Crystal, Case, Method, Remark, Result
an O vacancy near the interface of amorphous Al2O3 on amorphous SiO2, "2.6 Å into the amorphous Al2O3 from interface 1, total charge 0, reaction: the O vacancy + H2 → 2 H on its cations", RPBE, one path at one site in one model; not checked against measurements, energy of the initial state relative to the neutral site alone and H2 in the gas 1.39 eV; energy of the transition state relative to the neutral site alone and H2 in the gas 1.65 eV; energy of the final state relative to the neutral site alone and H2 in the gas -0.38 eV
oxygen vacancy (V_O) in the vicinity of the Al₂SiO₅/GaN(0001) interface, "5.0 Å into the amorphous Al2SiO5 from interface 1, the Ga face, (0001), of GaN against Al2SiO5, total charge 0, reaction: the O vacancy + H2 → 2 H on its cations", DFT-r2SCAN, one path at one site in one model; may include a change elsewhere in the stack; not checked against measurements, energy of the initial state relative to the neutral site alone and H2 in the gas 0.06 eV; energy of the transition state relative to the neutral site alone and H2 in the gas 1.78 eV; energy of the final state relative to the neutral site alone and H2 in the gas -0.59 eV
regular Si–O bond in the interfacial region of Si₄O₅N₂ on Si(001), "1.3 Å into the Si from interface 2, total charge 0, reaction: Si-O + H2 → Si-H + H-O", DFT-HSE06, one path at one site in one model; not checked against measurements, energy of the initial state relative to the neutral site alone and H2 in the gas 1.04 eV; energy of the transition state relative to the neutral site alone and H2 in the gas 2.23 eV; energy of the final state relative to the neutral site alone and H2 in the gas 1.09 eV
interfacial O vacancy in the SiO₂/Si(001) model 3, "0.9 Å into the Si from interface 1, total charge 0, reaction: Si-Si + H2 → Si-H + H-Si", HISS, one path at one site in one model; not checked against measurements, energy of the initial state relative to the neutral site alone and H2 in the gas 0.13 eV; energy of the transition state relative to the neutral site alone and H2 in the gas 1.70 eV; energy of the final state relative to the neutral site alone and H2 in the gas -0.62 eV
an O vacancy near the interface of amorphous La2O3 on amorphous HfO2, "0.5 Å into the amorphous La2O3 from interface 1, total charge 0, reaction: the O vacancy + H2 → 2 H on its cations", r²SCAN+rVV10, "one path at one site in one model; the start was held apart, and is no minimum; the H2 is bound to the site; not checked against measurements", energy of the initial state relative to the neutral site alone and H2 in the gas 0.15 eV
near-interface oxygen vacancy in the a-Al₂O₃/SnO(001) stack, "7.6 Å into the SnO from interface 1, total charge 0, reaction: the O vacancy + H2 → 2 H on its cations", HISS, one path at one site in one model; not checked against measurements, energy of the initial state relative to the neutral site alone and H2 in the gas 1.21 eV; energy of the transition state relative to the neutral site alone and H2 in the gas 1.63 eV; energy of the final state relative to the neutral site alone and H2 in the gas 0.50 eV